Crystal & System & Method & Remark & ¹¹⁵In quadrupole coupling C_Q (eQV_zz/h) [MHz] \\
\hline
InGaZnO$_{4}$ in the amorphous state & In atom (bonded to 5 O; to 6 O without the defect; 2.34 Å from the defect) at an O vacancy (charge 0; the missing O was bonded to 1 In, 1 Ga and 2 Zn; nearest metals Ga at 1.5 Å, Zn at 1.7 Å, In at 2.3 Å, Zn at 2.6 Å and Zn at 3.3 Å) & HSE06 on r²SCAN geometries & such values missed their lab check, which had only other elements; a learned potential made the glass & 197 \\